| crystal | space group | case | theory | remark | result |
|---|---|---|---|---|---|
| amorphous In-Ga-Zn oxide (In:Ga:Zn = 5:1:6) | - | In atom (bonded to 5 O; to 6 O without the defect; 3.06 Å from the defect) at interstitial H (charge -1; as H on metal; nearest metals In at 1.9 Å, In at 2.1 Å, Zn at 2.7 Å, Zn at 2.9 Å and In at 3.1 Å) | LAK on r2SCAN geometries | such values missed their lab check, which had only other elements; a learned potential made the glass; usually not the lowest form at this charge | nuclear quadrupole interaction constant C_Q(¹¹⁵In) 212 MHz |
| wurtzite AlN co-doped with Sr (12.5% of cation sites) and Si (12.5% of cation sites) | - | zero pressure, single Al₃₆Sr₆Si₆N₄₈ SQS realization, lowest switching path found with all atoms free to move independently, 48 f.u. | HSE06 on r2SCAN+rVV10 geometries | - | theoretical VBM–CBM gap (at the transition state) 3.5 eV |
| pristine Cu₂O(111) | - | O atom (bonded to H and C) of intact adsorbed HCOOH, coverage = 0.81/nm2 | r2SCAN ΔSCF on r2SCAN+rVV10 geometries | its lab check passed, but had no case like this; another termination may be more stable; the surface is metastable, as it has a lower form; partly dissociated, with a bond stretched by over 18%; includes a rearrangement of the slab; less sure, as electrons probably drifted into a level that the hole pulls down | O 1s BE (vs. E_vac of the adsorbate-free surface, one-point calibration to experiment) 537.91 eV; ΔBE(O 1s) vs. the substrate peak 2.17 eV; screening component of the substrate-referenced oxygen 1s binding-energy shift 1.97 eV |
| a-InGaZnO (In:Ga:Zn = 1:4:1) | - | Zn atom (bonded to 4 O; 3.61 Å from the defect) at an O vacancy holding two H (charge 0; as two H on metals; the missing O was bonded to 2 Ga and 1 Zn; nearest metals Ga at 1.8 Å, Ga at 2.4 Å, Zn at 2.6 Å, Ga at 3.0 Å and Ga at 3.6 Å) | r2SCAN meta-GGA | such values missed their lab check; a learned potential made the glass; includes a lasting rearrangement of the glass | ⁶⁷Zn quadrupolar coupling constant C_Q -21.4 MHz; EFG asymmetry parameter η 0.88 |
| β-Si₃N₄ | P6₃/m, #176 | phosphorus–phosphorus defect pair (PSi–PSi), total magnetic moment 1 μB for q = +1 and 0 μB for q = 0, metastable configuration at q = +1 | r2SCAN meta-GGA | it has rearranged away from the named sites; one charge is never the lowest (negative U); such values missed their lab check | emission bandwidth at 0 K for electron capture by a center of charge +1 0.71 eV |
| magnesium impurity at the Σ5 (310)[001] symmetric tilt boundary in fcc iridium | - | dopant on Ir site, 4.28 dopant atoms/nm² | LAK + Landauer transport | the same calculation in r2SCAN missed its lab check on pure metals' clean boundaries; the solute changed the boundary's structure; may not be converged | added area-specific resistance vs. the undoped boundary -0.047 fΩ m²; specific resistance 0.772 fΩ m²; mean probability of electron backscattering at the interface 60.9 %; areal Landauer conductance 0.7885 ×10¹⁵ S/m² |
| 4H-SiC | P63mc | Cl on C's site next to interstitial F, 4H polytype, charge +1, spin 1/2, on the hexagonal site of C, about C1 symmetry, nucleus: Si with 4 C at 1.87 to 1.91 Å, 3.13 Å from the atom with the most spin | r2SCAN on HSE06 geometries | - | Voronoi atomic spin population ρ 0.018 electrons |
| aqueous reaction SiF₂NH(SiH₂NH) (ring cluster model of silicon nitride) + HF with Si–N cleavage at SiF₂-NH | - | associative pathway, 3 additional explicit waters, etchant concentration 1 mol/L | r2SCAN-D4/SMD//B3LYP-D4 | this method missed its lab check; in ωB97M-V/SMD it lies below a neighboring minimum, so is no barrier from that side | ΔG‡ of TS2 (2 H transfers) measured from the separated reactants at 25 °C 1.6 kJ/mol; TS3 free energy vs. free reactants (Si-N bond rupture, 25 °C) -75.6 kJ/mol |
| a-InGaZnO (In:Ga:Zn = 1:3:6) | - | Zn atom (neighbours O at 1.98, 1.99, 2.07 and 2.30 Å; H at 1.65 Å; nearest metal Zn at 2.61 Å; 1.65 Å from the defect) at interstitial H (charge -1; as H on metal; nearest metals Zn at 1.7 Å, Zn at 1.7 Å, Ga at 2.9 Å, Zn at 3.1 Å and Ga at 3.4 Å) | LAK on r2SCAN geometries | such values missed their lab check; a learned potential made the glass; usually not the lowest form at this charge | ⁶⁷Zn quadrupolar coupling constant C_Q -17.5 MHz; EFG asymmetry parameter η 0.71 |
| beryllium selenide BeSe | F4̄3m, #216 | pure shear stress on the (111) plane in the [112̄] direction | r2SCAN meta-GGA | - | energy increase ΔE relative to the unsheared crystal at 21% shear strain 90.0 meV/atom; energy increase ΔE relative to the unsheared crystal at 24.5% shear strain 117.8 meV/atom; energy increase ΔE relative to the unsheared crystal at 28% shear strain 147.8 meV/atom; energy increase ΔE relative to the unsheared crystal at 31.5% shear strain 179.8 meV/atom; energy increase ΔE relative to the unsheared crystal at 35% shear strain 213.4 meV/atom; energy increase ΔE relative to the unsheared crystal at 38.5% shear strain 248.2 meV/atom |
| aqueous cleavage of the Si-N bond of SiCl(OH)2-NHSiH3 (a cluster model of nitride with leftover Cl) by H2F3⁻ | - | associative pathway, 3 additional explicit waters, etchant concentration 1 mol/L | ωB97M-V/C-PCM//B3LYP-D4 | this method missed its lab check; ωB97M-V's Si-N barriers are far below those from measured etch rates | free energy of activation ΔG_act (25 °C, max. rise from reactants or any prior minimum) 38.1 kJ/mol; log10(k_Eyring/s⁻¹) per bond at 25 °C with 1 mol/L etchant 6.1 |
| Sb_2 cluster on the clean ZrN(100) surface | - | most stable cluster geometry obtained, surface reaction not included | RPBE | the same calculation in r2SCAN+rVV10 missed its lab check | binding energy per atom relative to isolated adatoms (positive = bound) -0.09 eV; binding energy of one atom to the rest of the adsorbed cluster, relative to an isolated adatom (positive if bound) -0.18 eV; per-atom atomization energy of the supported cluster, to free atoms and the bare surface 2.48 eV |
| tetragonal (P42/nmc) HfO₂:Ho with Ho at a cation-site fraction of 6.25% and compensating V_O at an O-site fraction of 1.56% | - | zero pressure, one Hf₃₀Ho₂O₆₃ SQS | r2SCAN meta-GGA | the same calculation in r2SCAN+rVV10 missed its lab check; the tetragonal cell is distorted, and is tetragonal only on average; linear only in small fields; functionals disagree widely; the atoms moved further after the cell was relaxed, which leaves some stress | mean static dielectric constant at fixed strain 46.1; lowest principal static dielectric constant at constant strain 20.5; ε2^S (static, ε1^S ≤ ε2^S ≤ ε3^S, principal values) 41.7; largest principal static dielectric constant at fixed strain 76.0 |
| clean β-Ga₂O₃(010) surface | - | surface Ga atom (bonded to 3 O, and to F of the adsorbate; 0.2 Å below the adsorbate-free surface's top heavy atom; one of 2 alike) beside reacted MoF6 (split into F4Mo (on Ga and O) and 2 × F (on Ga)), coverage = 0.73/nm2 | PBEsol ΔSCF on r2SCAN+rVV10 geometries | its lab check passed, but had no case like this; the surface is metastable, as it has a lower form; other products may be lower | ΔBE(Ga 2p3/2) vs. the substrate peak 0.27 eV |
| oxygen vacancy with incorporated nitrogen near the interface between amorphous La₂O₃ and the amorphous SiO₂ beneath it | - | 1.8 Å into the a-La₂O₃ from interface 1 | HSE06 hybrid DFT | one site in one model; a metastable level; the passivant doesn't stay bonded at the defect; includes a wider rearrangement of the stack; an unsure charge correction; its depth differs with its charge; this method missed its lab check | ε(+4/+3) − E_VBM, a-La₂O₃ 2.53 eV |
| diffusion of the O interstitial or interstitialcy along the Σ11 (113)[1-10] symmetric tilt grain boundary in rock-salt TiN | - | - | r2SCAN meta-GGA | not checked against measurements | diffusion barrier along [11̄0] 1.44 eV; diffusion barrier along [332̄] 3.01 eV; lowest-direction migration energy relative to bulk 0.38 eV; migration barrier in the easiest direction minus the bulk's, plus the segregation energy -6.02 eV |
| hafnium zirconium oxide HfZrO₄ | Pc, #7 | substitutional sulfur on the oxygen site (SO), polar orthorhombic phase, Hf and Zr in alternate (001) planes, charge -1, spin 1/2, on the O site with 1 Hf and 2 Zr at a mean 2.11 Å, about C1 symmetry, nucleus: S with 2 Zr at 2.37 to 2.41 Å, 2 Hf at 2.47 to 3.00 Å and 2 O at 2.62 to 2.72 Å, part of the defect, 2.37 Å from the atom with the most spin | PBEsol on HSE06 geometries | the isotropic part lacks core polarization | isotropic hyperfine parameter a for ³³S -2.35 MHz; ³³S axial hyperfine coupling constant b (where A∥ = a + 2b) -0.20 MHz |
| H-Ge(100) surface (2×1, 1 H on each dimer atom) | - | etch step (*Ge)2(*GeH)GeBr + HBr(g) → (*Ge)2GeBr2 + *GeH2 (HBr breaking the Ge-Ge dimer bond), 1.28 nm² slab model | transition-state theory on HSE06-D3(BJ)//r2SCAN+rVV10 | r2SCAN+rVV10 missed its lab check on barriers | log10 of the reaction rate per free site in s⁻¹ from the gas phase at 1 Torr and 25 °C -14.9; log10 of the reaction rate per free site in s⁻¹ from the gas phase at 1 Torr and 250 °C -7.2; log10 of the reaction rate per free site in s⁻¹ from the gas phase at 1 Torr and 600 °C -3.0; log₁₀ of the surface reaction rate constant k (s⁻¹) from the adsorbed state at 25 °C -9.8; log₁₀ of the surface reaction rate constant k (s⁻¹) from the adsorbed state at 250 °C -0.1; log₁₀ of the surface reaction rate constant k (s⁻¹) from the adsorbed state at 600 °C 5.0 |
| Ge₄Se₃S | P1̄, #2 | substitutional hydrogen on the sulfur site (HS), ordered alloy | r2SCAN+rVV10 with HSE06 band edges | this method missed its lab check on levels | ZPL energy for electron capture by the 0 charge state 0.81 eV; relaxation energy for electron capture in charge state 0 0.30 eV; avg. phonon energy (e⁻ capture at q = 0) 18 meV; lower bound on the HR factor for electron capture at charge 0 16.7; classical electron capture barrier for charge state 0 0.21 eV; emission bandwidth at 300 K for electron capture by a center of charge 0 0.30 eV |
| amorphous InGaZnO₄ quenched at 3 K/ps | - | Ga atom (bonded to 4 O; 3.30 Å from the defect) at an O vacancy holding two H (charge +2; as one H on metal and a hydroxyl; the missing O was bonded to 2 In and 2 Zn; nearest metals In at 2.1 Å, In at 2.1 Å, Zn at 2.2 Å, Zn at 2.5 Å and Ga at 3.4 Å) | LAK on r2SCAN geometries | such values missed their lab check; a learned potential made the glass | ⁷¹Ga quadrupolar coupling constant C_Q 11.4 MHz |
| near-interface Ge vacancy in HfO₂/Ge(001) | - | at a depth of 3.2 Å in the Ge from interface 1, between its upper (001) surface and HfO₂, site bound to 4 Ge | r2SCAN meta-GGA | one site in one model; includes a wider rearrangement of the stack; not converged with the cell's size; the same calculation in HSE06 missed its lab check | U_eff = E(q+1) + E(q−1) − 2E(q) at q = -1 0.81 eV; U_eff = E(q+1) + E(q−1) − 2E(q) at q = -2 0.21 eV |
| reaction intermediate of Si-N bond cleavage by H₂PO₄⁻ ions in water for SiH(OH)₂-NHSiH₃, a molecular cluster model of silicon nitride | - | 3 further explicit waters, etchant at 1 mol/L, associative path; at this point: adduct | B3LYP-D4/C-PCM | - | distance between the central Si and the leaving N 2.080 angstrom |
| HfO2 | Pca21 | C on O's site next to Ta on Hf's site, in its lowest form at each charge | r2SCAN meta-GGA | its two charges lie on unlike sites or axes; not checked against measurements | (1-/3-) charge transition level above the VBM 4.56 eV; pressure coefficient of the (-1/-3) charge transition level with respect to the valence band edge 23 meV/GPa; shift per unit pressure of the (-1/-3) trap depth measured from the conduction band edge, EC − ET -12 meV/GPa |
| Zn2SnO4 (P4122) with Al on 12.5% of the Zn sites (3.1×10²¹ cm⁻³) | - | periodic array of neutral dopants, site beside 6 O, at the undoped r2SCAN lattice, no spin-orbit coupling | TASK on r2SCAN geometries | not checked against measurements | EF − EC (undoped host with the same number of electrons in jellium) 1.843 eV |